Hf3Zr3NiSb2 in P31m, neutral Zr vacancy, 27-atom cell
functional: DFT (PBEsol)
electronic DOS in a window of about ±0.4 eV centered on the Fermi energy: 0.851 states/eV per atom

MgZnSe2 in Pna21, (010) surface, 8.2 Å film
functional: hybrid DFT (HSE06)
calculated direct gap E_g,dir: 3.480 eV

tetragonal Ti2Te in I4/mmm, No. 139, lead atom occupying a titanium lattice site, substitution level 1/18
functional: r2SCAN-L
electronic DOS in a window of about ±0.4 eV centered on the Fermi energy: 0.952 states/eV per atom

orthorhombic InGa5As4Sb2 in Pmm2, No. 25
functional: DFT (r2SCAN)
lattice parameter a: 4.169 Å
b lattice parameter: 4.170 Å
lattice parameter c: 17.70 Å